compound; system; functional; remark; result
surface step SiH3CH3* → CH3* + SiH3* on molybdenum/silicon-terminated tetragonal MoSi2(110); -; RPBE//rev-vdW-DF2; -; "intrinsic activation energy of the surface step, from the adsorbed reactant 1.21 eV; apparent activation energy relative to the gas-phase reactant 0.67 eV"
dissociation of Mo(NH3)(PF3)2* into Mo(NH3)(PF3)* and PF3* on Mo/N-terminated β-Mo2N(001); -; r2SCAN+rVV10//rev-vdW-DF2; "the same calculation in rev-vdW-DF2 missed its lab check; the path may rise further; only an estimate, as no saddle converged; further bonds break past the saddle; the top lies below the separated reactants or products"; intrinsic activation energy of the surface step, from the adsorbed reactant 0.01 eV
the reaction NbI5* → NbI4* + I* on Si-terminated NbSi2(10-12) precovered with 9.8 H per nm²; 1.53 nm² cell; optB88-vdW//rev-vdW-DF2; "the same calculation in rev-vdW-DF2 missed its lab check on clean surfaces' barriers; the surface itself rearranges; the layer rearranges into a higher form than its reference, and a lower one may exist"; "intrinsic activation energy of the surface step, from the adsorbed reactant 0.20 eV; ΔETS relative to the clean surface (gas-phase reference for both) 1.13 eV"
reaction Ru(cod)(CO)3* → Ru(cyclo[CCH2CH2CHCHCH2CH2CH])(CO)3* + H* on Ru(0001) precovered with 7.5 NH per nm²; 1.59 nm² cell, cod: 1,5-cyclooctadiene; r2SCAN+rVV10//rev-vdW-DF2; "the same calculation in rev-vdW-DF2 missed its lab check on clean surfaces' barriers; it may split as it lands; the layer has a lower arrangement that the search missed; the barrier may be too high, as the path starts above the reactants' lowest state; the saddle has no imaginary mode on a rigid slab"; intrinsic activation energy of the surface step, from the adsorbed reactant 1.06 eV
adsorbed CH2OH → adsorbed HCHO + adsorbed H on θ-CuAl2(101) with Al/Cu termination; -; optB88-vdW//rev-vdW-DF2; the same calculation in rev-vdW-DF2 missed its lab check; intrinsic activation energy of the surface step, from the adsorbed reactant 0.61 eV
CH3CHCH* → CH3CCH* + H* on D0₂₃-ZrAl3(110), Al-terminated; -; rev-vdW-DF2; this method missed its lab check; intrinsic activation energy of the surface step, from the adsorbed reactant 0.95 eV
formation of ring-opened SiHOCH(CH2N(CH3)2)(CH3)* from cyclo[CH(CH3)CH2N(CH3)2SiHO]* on Ni(111); -; r2SCAN+rVV10//rev-vdW-DF2; "the same calculation in rev-vdW-DF2 missed its lab check; only an estimate, as no saddle converged"; intrinsic activation energy of the surface step, from the adsorbed reactant 0.40 eV
the reaction Rh(CH2CHCHCH2)(Cp)* → Rh(Cp)* + CH2CHCHCH2* on Rh(211) precovered with 7.9 NH per nm²; 1.78 nm² cell; rev-vdW-DF2; this method missed its lab check on clean surfaces' barriers; "intrinsic activation energy of the surface step, from the adsorbed reactant 0.64 eV; apparent activation energy relative to the gas-phase reactant -0.32 eV"
HCHO* dissociation to HCO* and H* on the Mo(110) surface with 2.3 preadsorbed EtCp ligands per nm²; slab cell with a surface area of 1.75 nm²; optB88-vdW//rev-vdW-DF2; the same calculation in rev-vdW-DF2 missed its lab check on clean surfaces' barriers; "intrinsic activation energy of the surface step, from the adsorbed reactant 0.71 eV; reverse Ea relative to isolated adsorbed products 1.05 eV"
CH3C* → CH3* + C* on Al-terminated NiAl(100); -; rev-vdW-DF2; this method missed its lab check; intrinsic activation energy of the surface step, from the adsorbed reactant 1.43 eV
the reaction SiH3N(CH3)2* → N(CH3)2* + SiH3* on Si-terminated tetragonal WSi2(112) precovered with 14.5 F per nm²; 1.24 nm² cell; RPBE//rev-vdW-DF2; "the surface itself rearranges; the layer rearranges into a higher form than its reference, and a lower one may exist; the layer has a lower arrangement that the search missed; the barrier may be too high, as the path starts above the reactants' lowest state; may include a further rebuilding of the surface; the reactant is unbound in this method, so this means little"; intrinsic activation energy of the surface step, from the adsorbed reactant 3.00 eV
the reaction Ir(MeCp)(cod)* → Ir(cod)* + (MeCp)* on Ir(211) precovered with 7.7 O per nm²; 1.82 nm² cell, cod: 1,5-cyclooctadiene; RPBE//rev-vdW-DF2; an adsorbed state may be short-lived; intrinsic activation energy of the surface step, from the adsorbed reactant 2.21 eV
the reaction AlH2(Me-amd)* → AlH(Me-amd)* + H* on Al/Cu-terminated η2-CuAl(001) (axes b < c < a); Me-amd: N,N'-dimethylacetamidinate; r2SCAN+rVV10//rev-vdW-DF2; "the same calculation in rev-vdW-DF2 missed its lab check; the barrier may be too low, as DFT didn't follow the whole path"; "intrinsic activation energy of the surface step, from the adsorbed reactant 0.57 eV; apparent activation energy relative to the gas-phase reactant -1.99 eV"
reaction Ni(acac)2* → Ni(acac)* + acac* on Al-terminated Ni2Al3(10-11); acac: acetylacetonate; rev-vdW-DF2; this method missed its lab check; "intrinsic activation energy of the surface step, from the adsorbed reactant 0.15 eV; apparent activation energy relative to the gas-phase reactant -5.36 eV"
H transfer from adsorbed SiH3 to the Si/Ti-terminated C54-TiSi2(131) surface (unit cell with a < b < c) to give SiH2* and H*; -; optB88-vdW//rev-vdW-DF2; the same calculation in rev-vdW-DF2 missed its lab check; intrinsic activation energy of the surface step, from the adsorbed reactant 0.36 eV
Al(CH3)3(ads) → Al(CH3)2(ads) + CH3(ads) on the Al-terminated (110) surface of Al3Ta at a N(CH3)2 precoverage of 3.6 nm⁻²; slab cell with a surface area of 1.4 nm²; r2SCAN+rVV10//rev-vdW-DF2; "the same calculation in rev-vdW-DF2 missed its lab check on clean surfaces' barriers; it may split as it lands; the saddle has no imaginary mode on a rigid slab; the layer rearranges into a higher form than its reference, and a lower one may exist; the barrier may be too low, as DFT didn't follow the whole path; the saddle is mainly another motion than the bond's breaking"; intrinsic activation energy of the surface step, from the adsorbed reactant 0.76 eV
the reaction CH3C(C)C(CH)CH3* → CH3C(C)C(C)CH3* + H* on Al/Ru-terminated RuAl(110); -; optB88-vdW//rev-vdW-DF2; the same calculation in rev-vdW-DF2 missed its lab check; intrinsic activation energy of the surface step, from the adsorbed reactant 0.20 eV
the reaction SiH3N(CH3)2* → N(CH3)2* + SiH3* on Co/Si-terminated CoSi(100) precovered with 2.6 acac per nm²; 1.56 nm² cell, acac: acetylacetonate; RPBE//rev-vdW-DF2; "it may split as it lands; only an estimate, as no saddle converged; the reactant is unbound in this method, so this means little"; intrinsic activation energy of the surface step, from the adsorbed reactant 1.67 eV
surface reaction SiI3N(C(CH3)(NCH3))(CH3)(ads) → Me-amd(ads) + SiI3(ads) on CoSi2(110) (Co/Si termination); Me-amd: N,N'-dimethylacetamidinate; r2SCAN+rVV10//rev-vdW-DF2; "the same calculation in rev-vdW-DF2 missed its lab check; a lower, chelated state may have been missed; the saddle is mainly another motion than the bond's breaking; further bonds break past the saddle"; intrinsic activation energy of the surface step, from the adsorbed reactant 0.55 eV
the reaction TaH(NH3)Cp2* → TaHCp2* + NH3* on N-terminated ε-TaN(10-11); -; RPBE//rev-vdW-DF2; "an adsorbate's ring lies on the surface, and has nearly left its metal; the barrier may be far too high, as the path may not begin at the reactant's lowest pose"; intrinsic activation energy of the surface step, from the adsorbed reactant 0.55 eV
reaction cyclo[C(CH3)CH2CH2CHCH]* → MeCpH* + H* on Si-terminated HfSi(210) (axes b < c < a); MeCpH: 1-methylcyclopentadiene; rev-vdW-DF2; this method missed its lab check; intrinsic activation energy of the surface step, from the adsorbed reactant 0.54 eV
step SiH2Cl2* → SiHCl2* + H* on Si-precovered CsCl-type RuSi(110) (Ru/Si termination, 14.4 Si nm⁻²); slab cell with a surface area of 0.97 nm²; optB88-vdW//rev-vdW-DF2; the same calculation in rev-vdW-DF2 missed its lab check on clean surfaces' barriers; "intrinsic activation energy of the surface step, from the adsorbed reactant 0.77 eV; apparent activation energy relative to the gas-phase reactant 0.30 eV"
CH4* dissociation to CH3* + H* on the Al/Sc termination of Al3Sc(111), CH3-precovered at 8.6 nm⁻²; slab cell with a surface area of 1.16 nm²; rev-vdW-DF2; this method missed its lab check on clean surfaces' barriers; "intrinsic activation energy of the surface step, from the adsorbed reactant 2.02 eV; reverse Ea relative to isolated adsorbed products 1.14 eV; apparent activation energy relative to the gas-phase reactant 1.86 eV; ΔETS relative to the clean surface (gas-phase reference for both) 0.67 eV"
SiH3Cl* → SiH2Cl* + H* on NiSi(111) (Ni/Si-terminated) with 1.9 nm⁻² of preadsorbed acetylacetonate; 1.54 nm² cell, acac: acetylacetonate; optB88-vdW//rev-vdW-DF2; "the same calculation in rev-vdW-DF2 missed its lab check on clean surfaces' barriers; getting through the layer probably has a higher barrier"; "intrinsic activation energy of the surface step, from the adsorbed reactant 0.25 eV; reverse Ea relative to isolated adsorbed products 1.05 eV; apparent activation energy relative to the gas-phase reactant -0.32 eV"
reaction HfH(NH2)CpCl* → HfH(NH2)(Cp)* + Cl* on Hf/N-terminated HfN(100); -; r2SCAN+rVV10//rev-vdW-DF2; the same calculation in rev-vdW-DF2 missed its lab check; intrinsic activation energy of the surface step, from the adsorbed reactant 0.38 eV
CH2C(a) → CH2(a) + C(a), Ti5Si3(0001), Si/Ti termination; -; r2SCAN+rVV10//rev-vdW-DF2; "the same calculation in rev-vdW-DF2 missed its lab check; run without spin, with rev-vdW-DF2's change with spin added; the program warned about an electronic state; an adsorbed atom has sunk below the surface"; intrinsic activation energy of the surface step, from the adsorbed reactant 0.19 eV
reaction NiCp(NO)* → Ni(cyclo[CCHCHCHCH])(NO)* + H* on Ni-terminated δ-Ni2Si(100) (axes b < a < c); -; optB88-vdW//rev-vdW-DF2; "the same calculation in rev-vdW-DF2 missed its lab check; an adsorbate's ring lies on the surface, and has nearly left its metal"; intrinsic activation energy of the surface step, from the adsorbed reactant 1.21 eV
H loss from adsorbed HCN to give CN* and H* on Al/Ir-terminated IrAl(110) with 15.6 atoms/nm² of predeposited Al; slab cell with a surface area of 1.02 nm²; RPBE//rev-vdW-DF2; -; "intrinsic activation energy of the surface step, from the adsorbed reactant 1.73 eV; apparent activation energy relative to the gas-phase reactant 1.02 eV; ΔETS relative to the clean surface (gas-phase reference for both) 0.80 eV"